Q: What does PBEsol give for randomly placed Mo vacancies in Mo3Si (Pm-3n, #223) (3.1 per 100 lattice sites, or 4% of the Mo sites)?
A: The typical distance from Si to the nearest Si is 4.14 Å, the typical distance from Si to the nearest Mo is 2.64 Å and the typical distance from Mo to the nearest Mo is 2.41 Å.